| compound | symmetry | system | theory | remark | E_f [eV] |
|---|---|---|---|---|---|
| InGaS2 | #186 | neutral point defect Ga(In), 32-atom cell, from the pure elements | MACE-MPA-0+D3(BJ) (machine-learned potential) | - | -0.31 |
| ZrMoSi4C6 | #25 | neutral point defect C(Si) (site 3 of 4), 48-atom cell, from the pure elements | r2SCAN | - | 4.48 |
| Sc2HfPt9 | #123 | neutral point defect v(Pt) (site 4 of 4), 24-atom cell, from the pure elements | SCAN | doubtful: it includes the strain energy of another functional's geometry | 2.18 |
| SrYBS4 | P21/m | neutral S vacancy (site 2 of 3), 28-atom cell, from the pure elements | PBEsol | - | 3.64 |
| PdSeO3 | - | neutral point defect v(Se) in a sheet, 40-atom cell, from the pure elements | MS-PBEl | doubtful: it includes the strain energy of another functional's geometry | 2.95 |
| Pt7Sn | Fm-3m | neutral Pt-on-Sn antisite, 32-atom cell, Pt-rich | r2SCAN+SOC | doubtful | 0.19 |
| Fr2RbBiF6 | #225 | neutral point defect Fr(Rb), 40-atom cell, from the pure elements | HSE06 | doubtful: it includes the strain energy of another functional's geometry | 0.98 |
| Al3B3P4As2 | #156 | neutral point defect v(As) (4-fold site), 48-atom cell, from the pure elements | PBEsol+D3(BJ) | doubtful: it includes the strain energy of another functional's geometry | 1.79 |
| Ca5Al4 | #12 | neutral point defect v(Ca) (7-fold site), 36-atom cell, Al-rich | PBEsol | - | 2.18 |
| Mg4Zn3O7 | #146 | neutral point defect v(Zn), 28-atom cell, from the pure elements | HSE06 | doubtful: it includes the strain energy of another functional's geometry | 6.21 |
| clinopyroxene NaInGe2O6 | - | neutral point defect v(O) (3-fold site), 40-atom cell, from the pure elements | LDA | doubtful: it includes the strain energy of another functional's geometry | 3.77 |
| CdHg3ZnSe5 | Imm2 | neutral Hg vacancy (site 1 of 3), 30-atom cell, from the pure elements | PET-MAD-S 1.6 (machine-learned potential) | - | 2.06 |